compound  case  theory  result
second intermediate species formed as HF splits the indium–arsenic bond of In(OH)$_{2}$(H$_{2}$O)-AsH$_{2}$ (a cluster mimicking InAs) in aqueous solution  2 further explicit waters, etchant at 1 mol/L, a path on which the metal first binds the new group; at this point: with the bond whole and a new group other than water on the metal  B3LYP-D4/C-PCM  In-As distance (bond to the leaving group) 2.802 Å; In-F distance (new bond) 2.102 Å; angle between the new bond and the bond to the leaving group 95 degrees
first activated complex in the wet oxidation of the In-As bond of InAs cluster In(OH)$_{2}$(H$_{2}$O)-AsH$_{2}$ by H$_{2}$O$_{2}$ in aqueous solution  4 further explicit waters, etchant at 1 mol/L, multistep oxidation; at this point: As-O forms, O-O breaks and 2 H transfers  B3LYP-D4/C-PCM  In-As distance (bond to the leaving group) 2.592 Å; magnitude of the imaginary frequency 553 cm-1